We ran DFT (PBEsol) on the band of the umbrella of CH3 bonded to N (mixed with the antisymmetric deformation of CH3 bonded to Si; 2 modes per cell) at the reacting site after the step SiMe3(NMe2) → SiMe3* + NMe2* on Si(100)-p(2×2) (clean, buckled dimers) (in-plane cell area of 1.2 nm²) (remark: not checked against measurements; the product may have lower forms) and found that its infrared intensity (per cell, field normal to the surface) is 2.9 km/mol.
When the band of the O-H stretch of weakly hydrogen-bonded OH bonded to Si (the higher in wavenumber of 2 such; 2 modes per cell) at the reacting site before the step O-HfCl3* + N2H4 → O-HfCl2(NHNH2)* + HCl (earlier: HfCl4 binds at O-H and loses Cl as HCl) on hydroxylated α-cristobalite SiO2(101) (single silanols, 4.9 OH/nm²) (in-plane cell area of 1.6 nm²) is calculated with DFT (PBEsol) (remark: not checked against measurements; rough, from few k-points), the infrared intensity (per cell, summed over both in-plane directions) is 650 km/mol.